{"formula": "Pt(CH3)2(cod) adsorbed on Pt(111)", "case": "cod: 1,5-cyclooctadiene", "xc": "r2SCAN+rVV10//rev-vdW-DF2", "remark": "the same calculation in rev-vdW-DF2 missed its lab check on binding energies", "harmonic free energy of adsorption at 10 Pa (200 °C) [eV]": -1.22, "harmonic free energy of adsorption at 10 Pa (300 °C) [eV]": -0.92, "harmonic free energy of adsorption at 10 Pa (400 °C) [eV]": -0.62}
{"formula": "CO on ZrSi₂(021) (axes c < a < b), Si termination", "xc": "optB88-vdW//rev-vdW-DF2", "remark": "the same calculation in rev-vdW-DF2 missed its lab check on binding energies", "harmonic free energy of adsorption at 10 Pa (200 °C) [eV]": 0.02, "harmonic free energy of adsorption at 10 Pa (300 °C) [eV]": 0.25, "harmonic free energy of adsorption at 10 Pa (400 °C) [eV]": 0.47}
{"formula": "Rh(cod)Cp adsorbed on Rh(100)", "case": "cod: 1,5-cyclooctadiene", "xc": "r2SCAN+rVV10//rev-vdW-DF2", "remark": "the same calculation in rev-vdW-DF2 missed its lab check on binding energies", "harmonic free energy of adsorption at 10 Pa (200 °C) [eV]": -1.09, "harmonic free energy of adsorption at 10 Pa (300 °C) [eV]": -0.82, "harmonic free energy of adsorption at 10 Pa (400 °C) [eV]": -0.55}
{"formula": "SiHF₃ adsorbate on the Co/Si-terminated CoSi₂(110) facet", "xc": "rev-vdW-DF2", "remark": "this method missed its lab check on binding energies", "harmonic free energy of adsorption at 10 Pa (200 °C) [eV]": 0.88, "harmonic free energy of adsorption at 10 Pa (300 °C) [eV]": 1.09, "harmonic free energy of adsorption at 10 Pa (400 °C) [eV]": 1.30}
{"formula": "SiBrI3 adsorbed on Mo/Si-terminated tetragonal MoSi2(110)", "xc": "RPBE//rev-vdW-DF2", "remark": "the same calculation in rev-vdW-DF2 missed its lab check on binding energies", "harmonic free energy of adsorption at 10 Pa (200 °C) [eV]": -0.08, "harmonic free energy of adsorption at 10 Pa (300 °C) [eV]": 0.19, "harmonic free energy of adsorption at 10 Pa (400 °C) [eV]": 0.46}
{"formula": "HCN adsorbed on Ir(100)", "xc": "optB88-vdW//rev-vdW-DF2", "remark": "the same calculation in rev-vdW-DF2 missed its lab check on binding energies", "harmonic free energy of adsorption at 10 Pa (200 °C) [eV]": -0.87, "harmonic free energy of adsorption at 10 Pa (300 °C) [eV]": -0.60, "harmonic free energy of adsorption at 10 Pa (400 °C) [eV]": -0.34}
{"formula": "AlH2(N(CH3)2) adsorbed on Al/Ru-terminated RuAl(110)", "xc": "rev-vdW-DF2", "remark": "this method missed its lab check on binding energies", "harmonic free energy of adsorption at 10 Pa (200 °C) [eV]": -2.59, "harmonic free energy of adsorption at 10 Pa (300 °C) [eV]": -2.34, "harmonic free energy of adsorption at 10 Pa (400 °C) [eV]": -2.10}
{"formula": "HiPr-amd adsorbed on Al/Cu-terminated θ-CuAl2(101)", "case": "HiPr-amd: N,N'-diisopropylacetamidine", "xc": "rev-vdW-DF2", "remark": "this method missed its lab check on binding energies", "harmonic free energy of adsorption at 10 Pa (200 °C) [eV]": 0.07, "harmonic free energy of adsorption at 10 Pa (300 °C) [eV]": 0.37, "harmonic free energy of adsorption at 10 Pa (400 °C) [eV]": 0.66}
{"formula": "AlH₂(Me-amd) adsorbed on the Ni(111) surface", "case": "Me-amd: N,N'-dimethylacetamidinate", "xc": "rev-vdW-DF2", "remark": "this method missed its lab check on binding energies; some starts fell apart, so it may be short-lived", "harmonic free energy of adsorption at 10 Pa (300 °C) [eV]": -0.28, "harmonic free energy of adsorption at 10 Pa (400 °C) [eV]": 0.03}
{"formula": "CH₃CHCH₂(ads) on NiAl(100) with Al termination", "xc": "r2SCAN+rVV10//rev-vdW-DF2", "remark": "the same calculation in rev-vdW-DF2 missed its lab check on binding energies", "harmonic free energy of adsorption at 10 Pa (200 °C) [eV]": -0.52, "harmonic free energy of adsorption at 10 Pa (300 °C) [eV]": -0.25, "harmonic free energy of adsorption at 10 Pa (400 °C) [eV]": 0.02}
{"formula": "C2H4 adsorbed on Al-terminated D023-ZrAl3(110)", "xc": "r2SCAN+rVV10//rev-vdW-DF2", "remark": "the same calculation in rev-vdW-DF2 missed its lab check on binding energies", "harmonic free energy of adsorption at 10 Pa (200 °C) [eV]": 0.13, "harmonic free energy of adsorption at 10 Pa (300 °C) [eV]": 0.38, "harmonic free energy of adsorption at 10 Pa (400 °C) [eV]": 0.63}
{"formula": "AlH(CH₃)₂ adsorbed on the Al/Cu-terminated (001) surface of η2-CuAl, indexed with b < c < a", "xc": "optB88-vdW//rev-vdW-DF2", "remark": "the same calculation in rev-vdW-DF2 missed its lab check on binding energies", "harmonic free energy of adsorption at 10 Pa (200 °C) [eV]": -0.35, "harmonic free energy of adsorption at 10 Pa (300 °C) [eV]": -0.07, "harmonic free energy of adsorption at 10 Pa (400 °C) [eV]": 0.21}